Compound; Space group; Case; Functional; Remark; Result
Ga6PAs5; C2; -; DFT (PBEsol); -; calculated smallest direct gap 0.639 eV
SnGeSi4; I-4m2; -; optPBE-vdW; -; calculated smallest direct gap 0.382 eV
ordered Rb0.5Li0.5Br; Immm; (100) facet, thickness t = 10.7 Å; vdW-DF3-opt2; -; calculated smallest direct gap 3.688 eV
In4NP3; P3m1; (11-20) surface, 6.0 Å film; DFT (PBEsol); -; calculated smallest direct gap 0.874 eV
AuAsO3; C2/m; (100) facet, thickness t = 9.7 Å; HSE06 hybrid DFT; -; calculated smallest direct gap 0.888 eV
Cs2SiH2F4; C2/m; (010) facet, thickness t = 11.8 Å; DFT (PBEsol); -; calculated smallest direct gap 4.232 eV
ordered Ge0.4Si0.6; C2/c; (110) facet, film thickness: 9.4 Å, termination: H; HSE06 hybrid DFT; -; "calculated smallest direct gap 2.791 eV; surface energy relative to the bulk and H2 molecules 0.271 J/m²"
ThNiPb; F-43m; -; HSEsol+SOC; doubtful: the gap is so narrow that the bands may be crossed or inverted; calculated smallest direct gap 0.076 eV
boron monoselenide (BSe); R-3m; two-dimensional crystal, 4 ML; HSE06+D3(BJ); -; calculated smallest direct gap 3.756 eV
CaPb2Te3; -; thin film exposing the (010) face, thickness ~10 Å, Sr replacing the outermost Ca atoms; HSE06 hybrid DFT; -; calculated smallest direct gap 1.843 eV
CaMgGe; Pnma; (001) facet, thickness t = 12.4 Å; HSE06 hybrid DFT; -; calculated smallest direct gap 0.341 eV
YScIn2N4; I-4m2; (100) facet, thickness t = 4.7 Å; N12-SX; -; calculated smallest direct gap 2.042 eV